DFT results

According to r2SCAN meta-GGA, polar orthorhombic (Pca21) Hf0.5Zr0.5O2 with La on 6.25% of the cation sites and compensating vacancies on 1.56% of the O sites ((001) film, -2% biaxial strain, one Hf15Zr15La2O63 SQS) (remark: not checked against measurements) has an average low-frequency dielectric constant at constant strain of 23.7, a through-thickness static dielectric constant at fixed strain of 27.7, an average high-frequency dielectric constant ε_∞ of 4.85, an ε_11^S (static, a = long axis) of 20.2, a clamped static relative permittivity along b of 23.2 and a static dielectric constant along the polar c axis at fixed strain of 27.7. According to DFT-LDA, perovskite BaCeO3 (stress-free, space group Pnma, pseudocubic axes a ≤ b ≤ c) (remark: not checked against measurements) has a mean interoctahedral B–X–B bond angle of 153.9 deg and a maximum deviation of the cell angles from 90° of 0.1 deg. At the PBEsol on rescaled r²SCAN geometries level, TaAs in I41md (remark: not checked against measurements) shows a bulk ballistic conductance per unit area along [1-10] at 300 K of 0.0438 ×10¹⁵ S/m². At the LC-ωPBE-D3(BJ)/SMD//B3LYP-D4 level, the cleavage of the Ge–O bond by aqueous OH⁻ in the GeCl2(OH)-OGeH3 cluster model of GeO2 (3 additional explicit water molecules, 1 M etchant, associative mechanism) (remark: this method missed its lab check; the change with temperature is unreliable) shows a log10 of the Eyring rate constant per bond (s⁻¹) at 80 °C and 1 M etchant of 3.9. According to DD-r²SCAN, Zr on Hf's site next to interstitial H in monoclinic HfO2 in P21/c (net spin 1 μB at charge 0 and 0 μB at charge -1, in a metastable form at charge 0) (remark: one charge is never the lowest (negative U)) has a generalized coordinate change ΔQ, charge states 0/-1 of 3.20 amu^½ Å and a max. atomic displacement, 0/-1 of 0.56 Å. According to RPBE//r²SCAN+rVV10, the reaction Zr* + F* + HBr(g) → ZrBr* + HF(g) at a top Zr atom (originally bonded to already come out onto the surface, 6.4 Å from its site, and has 6 F) on fluorinated (-111) surface of monoclinic ZrO2 with 18.0 F atoms per nm² (on a reconstructed surface, cell area 1.33 nm²) (remark: not checked against measurements; a state may be metastable; the surface has many rebuilt forms, and lower ones may exist; the surface is metastable, as it has a lower form) has an energy change on ligand uptake of 0.35 eV. According to HSE06 (partly with r²SCAN force constants) + T-matrix, Cu substituting for B in c-boron nitride (charge state -2) (remark: not checked against measurements; the defect's scattering is probably a little low; a weak resonance can come from the cell's size; from a small supercell, whose images affect the defect strongly) has a resonance frequency for phonon scattering of 6.4 THz. At the LAK ΔSCF on r²SCAN geometries level, an In atom (neighbours O at 2.12, 2.12, 2.14, 2.15, 2.17 and 2.36 Å; nearest metal Zn at 3.13 Å) in amorphous In-Ga-Zn oxide (In:Ga:Zn = 1:3:2) (defect-free, quenched sample 2) (remark: not checked against measurements; a learned potential made the glass) shows an In 3d binding energy relative to the average for indium in the defect-free film of -0.42 eV. At the r2SCAN meta-GGA level, an In atom (bonded to 4 O and 1 H; to 5 O without the defect; 2.28 Å from the defect) at an O vacancy holding one H (charge +1; as H on metal; the missing O was bonded to 2 In and 2 Zn; nearest metals Zn at 2.0 Å, In at 2.2 Å, Zn at 2.2 Å, In at 2.3 Å and Ga at 3.7 Å) in amorphous mixed oxide of indium, gallium and zinc in the atomic proportions 5:1:6 (remark: not checked against measurements; a learned potential made the glass; without the cell's charged background, about 0.2 eV higher per unit of positive charge; with the core hole its sign may differ) shows an In 1s binding energy shift without final-state effects, relative to the In average in the defect-free film of 0.00 eV and an In 1s binding energy shift in the initial-state approximation, relative to the same atom without the defect of 0.42 eV. At the PBEsol on r²SCAN+rVV10 geometries level, an isolated slab with 8 metal-atom layers built from bulk P21/c Hf0.5Zr0.5O2 in the (-101) orientation (Hf and Zr planes interleaved one by one, 1×2 periodic cell, both faces bare) (remark: not checked against measurements) shows a surface energy (mean of both faces) of 1.4 J/m², a total energy relative to the bulk m-phase (P21/c) of 383.4 meV per cation and a size of the vacuum-level shift from one face to the other of 0.00 eV. At the HSE06 on r²SCAN geometries level, an O atom (bonded to 1 Ga and 3 Zn at 1.88 to 2.02 Å) in amorphous Ga-Zn oxide (Ga:Zn = 1:5) (defect-free, quenched sample 1) (remark: such values missed their lab check; a learned potential made the glass) shows a nuclear quadrupole coupling constant C_Q of ¹⁷O of 3.06 MHz. According to HSE06 on r²SCAN geometries (VASP), substitutional Bi on the Ge site at the (111) intrinsic stacking fault in germanium (Ge) in Fd-3m (charge state +1) (remark: not checked against measurements) has an E_seg at the site nearest the fault plane, negative for binding of -0.067 eV. According to r²SCAN+rVV10, one He atom in Si30C10O55H30 model of organosilicate glass (SiCOH) with a methyl-to-silicon ratio of 1:3 (min.-energy site, 1 cell, d(center–nearest atom) = 2.74 Å in pristine glass, min. contact d(He···H) = 2.76 Å) (remark: not checked against measurements; the glass is a bond-switching model) has an incorporation energy relative to the isolated gas species (negative if bound) of -0.03 eV and a ZPE correction to the solution energy of 0.01 eV. According to ωB97M-V//ωB97X-D3(BJ), gaseous [ZnCl2]2 (name: zinc dichloride dimer) has a vertical ionization energy of 11.37 eV. According to ωB97M-V//ωB97X-D3(BJ), the gas-phase dissociative ionization e⁻ + AlEt → Al + C2H5⁺ + 2 e⁻ (remark: not checked against measurements) has a thermochemical threshold E_th(0 K) of 10.81 eV. According to r²SCAN+rVV10 on rev-vdW-DF2 geometries, one Rh atom on free-standing monolayer 1H-TaS2 with one Ta vacancy (remark: not checked against measurements; leaving the opening costs more; noisy, as this method makes the sheet falsely magnetic) has an energy barrier for passing through the monolayer from its lowest-energy site of 4.18 eV. At the ωB97X-D3(BJ) level, gaseous ZnCl(StBu) (name: (tert-butanethiolato)chlorozinc) shows a zero-point energy of 3.420 eV. According to HSE06 on r²SCAN geometries, a Ga atom (bonded to 5 O; 3.24 Å from the defect) at interstitial H (charge -1; as H on metal; nearest metals Ga at 1.6 Å, Ga at 2.6 Å, Ga at 3.1 Å, Ga at 3.2 Å and Ga at 3.3 Å) in indium gallium oxide (amorphous, 1 In per 5 Ga) (remark: such values missed their lab check; a learned potential made the glass; usually not the lowest form at this charge) has a ⁷¹Ga quadrupole coupling constant (C_Q) of 25.5 MHz. According to r2SCAN meta-GGA, SiO2 in P3121 (α-quartz structure, in uniaxial strain normal to (11-20), lateral lattice held) has an elastic strain energy per atom under a tensile strain of 30% of 490.7 meV/atom, an elastic strain energy per atom under a tensile strain of 30.8% of 516.6 meV/atom, an elastic strain energy per atom under a tensile strain of 31.5% of 541.9 meV/atom, an elastic strain energy per atom under a tensile strain of 32.2% of 564.8 meV/atom, an elastic strain energy per atom under a tensile strain of 33% of 585.3 meV/atom and an elastic strain energy per atom under a tensile strain of 33.8% of 603.6 meV/atom. At the r²SCAN+rVV10 level, a pseudomorphic Ir film on the bare MgO(100) surface (θ = 3 ML) shows a work function, φ of 5.56 eV, a nearest-neighbour distance between first-layer atoms and substrate O atoms of 2.20 Å, an average Bader charge of the first-layer atoms of -0.26 e, an unsigned Hirshfeld spin moment per atom in the outermost layer of 0.00 μ_B and a d-band center (ε_d) of the topmost layer relative to E_F of -1.82 eV. According to scalar-relativistic LDA, an isolated pair of neutral Co and W atoms (lowest electronic state found, relative to the separate atoms) (remark: not checked against measurements; lacks spin-orbit coupling, which matters here) has an interaction energy ΔE_int at 1 Å of 124.8 eV, an interaction energy ΔE_int at 1.1 Å of 71.12 eV, an interaction energy ΔE_int at 1.2 Å of 39.10 eV, an interaction energy ΔE_int at 1.3 Å of 20.02 eV, an interaction energy ΔE_int at 1.4 Å of 8.823 eV and an interaction energy ΔE_int at 1.5 Å of 2.366 eV. According to PBE0-D3(BJ)//ωB97X-D3(BJ), gaseous GeCl2Br2 (name: dibromodichlorogermane) (remark: not checked against measurements) has an IE_ad of 10.33 eV, a vertical electron affinity of 1.13 eV, an adiabatic electron affinity of 2.24 eV and an anion vertical detachment energy of 3.51 eV. According to r2SCAN meta-GGA, an In atom (bonded to 5 O; 2.94 Å from the defect) at an O vacancy (charge +2; the missing O was bonded to 3 In; nearest metals In at 2.5 Å, In at 2.7 Å, In at 2.8 Å, In at 2.9 Å and In at 3.6 Å) in In2O3 in the amorphous state (remark: such values missed their lab check, which had only other elements; a learned potential made the glass) has an indium-115 quadrupolar coupling C_Q of 189 MHz and an EFG asymmetry parameter η of 0.49. According to a collision-limit estimate on PBE0-D3(BJ), the gas-phase reaction Ag(dmap) → Ag + dmap (dmap: 1-dimethylamino-2-propoxo) (remark: not checked against measurements) has an upper limit of log10 k∞ (k∞ in s⁻¹) at 200 °C of -3.7, an upper limit of log10 k∞ (k∞ in s⁻¹) at 300 °C of -0.1 and an upper limit of log10 k∞ (k∞ in s⁻¹) at 400 °C of 2.4.